Simulation summary

With r²SCAN, we obtain for Te_Br in Rb2CuAuCl2Br4 (space group #139) (1 of 12 replaced) a substitution energy of 1.85 eV. Calculations on In substituting for Au (next to 10 Au and 2 Ni) in NiAu7 (space group Fm-3m) (1 in 28) with GGA-PBEsol yield a substitution energy of -0.62 eV. Calculations on Sn_Bi in AuInBi (space group #12) (1 of 8 replaced) with r²SCAN yield a substitution energy of 0.06 eV. Calculations on Sc substituting for Y (8-fold site) in Y3SbO7 (space group Cmcm) (1 in 12) with r²SCAN+rVV10 yield a substitution energy of 1.16 eV. With PET-OMat-S (machine-learned potential), we obtain for S_N (next to 3 Sc and 3 Ti) in Sc2Ti2N3 (space group #2) (1 of 15 replaced) a substitution energy of 1.87 eV. Calculations on Sr substituting for W in hexagonal WSi2 (space group P6222) (1 in 9) with HSE (remark: doubtful: it includes the strain energy of another functional's geometry) yield a substitution energy of 5.30 eV. Calculations on Fe substituting for Co in Zr2Co6B (space group Fm-3m) (1 in 24) with PET-OMat-S (machine-learned potential) yield a substitution energy of 0.40 eV. Calculations on N_B (9-fold site) in ZrNbB2 (space group #5) (1 of 14 replaced) with GGA-PBEsol yield a substitution energy of 0.71 eV. Calculations on Ti_Nb in CrSi2-type niobium digermanide (1 of 9 replaced) with r²SCAN yield a substitution energy of -0.30 eV. Calculations on P_S (site 3 of 4) in niobium disulphide (space group #187) (1 of 24 replaced) with rVV10 yield a substitution energy of 1.82 eV. With HSE, we obtain for Co_Bi in MgBi2O6 (space group #136) (1 of 8 replaced) a substitution energy of 2.55 eV. Calculations on Zn_Ta in tantalum tetratelluride (space group #15) (1 of 6 replaced) with optB88-vdW (remark: doubtful: it includes the strain energy of another functional's geometry) yield a substitution energy of 1.72 eV. With rVV10, we obtain for Pb_As (site 1 of 4) in anorpiment (diarsenic trisulfide) (1 of 16 replaced) a substitution energy of 0.26 eV. With GGA-PBEsol, we obtain for In_Ge in VCo6Ge (space group #123) (1 of 4 replaced) a substitution energy of 1.56 eV. Calculations on Bi_Ni in nickel disilicide (space group #225) (1 of 16 replaced) with SevenNet-0 (machine-learned potential) yield a substitution energy of 4.40 eV. With r²SCAN+rVV10, we obtain for Mn_Li in CsLiHgTe2 (space group #119) (1 of 5 replaced) a substitution energy of 1.85 eV. Calculations on Cd substituting for In in Ni3AuInBi (space group P3m1) (1 in 6) with HSE (remark: doubtful: it includes the strain energy of another functional's geometry) yield a substitution energy of 0.40 eV. With r²SCAN, we obtain for Fe substituting for Al in RuCu3Al8 (space group Pm-3m) (1 in 32) a substitution energy of 1.47 eV. With GGA-PBEsol, we obtain for Mo_Pd (site 1 of 2) in D022 TaPd3 (1 of 27 replaced) a substitution energy of 1.63 eV. Calculations on Mn_Ir in Ca2IrRh3 (space group #166) (1 of 4 replaced) with LDA (remark: doubtful: it includes the strain energy of another functional's geometry) yield a substitution energy of 0.81 eV. With PET-OMat-S (machine-learned potential), we obtain for Cd_Ga (site 1 of 2) in Mg2Ga (space group #159) (1 of 18 replaced) (remark: doubtful) a substitution energy of 0.19 eV. Calculations on Au substituting for Ag in La2AgCu3 (space group Fmmm) (1 in 6) with AM05 (remark: doubtful: it includes the strain energy of another functional's geometry) yield a substitution energy of -1.01 eV. With GGA-PBEsol, we obtain for Mn_Cu in stannite-type CZTSe (1 of 8 replaced) a substitution energy of 0.35 eV. With PET-OMat-S (machine-learned potential), we obtain for Mn_Sc (14-fold site) in Sc5Ge3 (space group #69) (1 of 20 replaced) a substitution energy of 1.16 eV.